- titanium copper zinc germanide TiCuZnGe (Pmmm): PET-OMAD-S (machine-learned potential) formation energy -0.35 eV/atom
- Sb2S5 (antimonic sulfide) (C2/c): HSE06 formation energy 0.09 eV/atom
- BePb2SSe2 (P-3m1): PBEsol formation energy -0.38 eV/atom
- indium gallium thallium antimonide InGa5TlSb7 (R3m): LDA formation energy -0.08 eV/atom